{"formula": "SrPdSi2Ge", "sg": "C2", "xc": "PET-MAD-S 1.6 (machine-learned potential)", "ΔH_mix relative to SrPdSi3 (I4mm) and SrPdGe3 (I4mm) [meV atom⁻¹]": 12.04}